DFT results

r²SCAN gives a (10-12)-oriented surface of Bi2CaO6 (P-31m, No. 162) a surface energy σ of 0.94 J m-2.

r²SCAN+rVV10 gives a (001)-oriented surface of ZrHf2O (Cc, No. 9) a surface energy σ of 2.25 J m-2.

r²SCAN gives the (101) surface of Ti5Ge4 (Pnma) a surface energy σ of 1.70 J m-2.

r²SCAN predicts that the (0001) surface of Ba2PbB6O12 (R-3) has a surface energy σ of 0.22 J m-2.

r²SCAN gives a (100)-oriented surface of Pt2MgCaP2 (Pmc21, No. 26) a surface energy σ of 1.11 J m-2.

r²SCAN+rVV10 predicts that a (21-31)-oriented surface of WTa6 (R-3, No. 148) has a surface energy σ of 2.99 J m-2.

r²SCAN+rVV10 predicts that a (010)-oriented surface of Al5O9B (Cmc21, No. 36) has a surface energy σ of 1.62 J m-2.

r²SCAN predicts that the (201) surface of Zr3Sn2 (P4/mbm) has a surface energy σ of 1.46 J m-2.

r²SCAN predicts that a (100)-oriented surface of Nb4N5 (I4/m, No. 87) has a surface energy σ of 1.73 J m-2.

r²SCAN+rVV10 predicts that a (011)-oriented surface of GaCaP (Pnma, No. 62) has a surface energy σ of 0.96 J m-2.

r²SCAN gives a (100)-oriented surface of HoAsSe (Pnma, No. 62) a surface energy σ of 0.40 J m-2.

r²SCAN+rVV10 gives a (210)-oriented surface of Ag2Tl2GeTe4 (Fmm2, No. 42) a surface energy σ of 0.37 J m-2.

r²SCAN gives the (21-30) surface of Zn2Ga2O5 (P63/mmc) a surface energy σ of 1.04 J m-2.

r²SCAN predicts that a (10-1)-oriented surface of Ba6Sb3O2 (C2/m, No. 12) has a surface energy σ of 0.36 J m-2.

r²SCAN predicts that a (001)-oriented surface of Ni5ThSi3 (Pnma, No. 62) (ISPIN = 1) has a surface energy σ of 1.92 J m-2.

r²SCAN+rVV10 gives the (0001) surface of CdGeO3 ilmenite (R-3) a surface energy σ of 0.96 J m-2.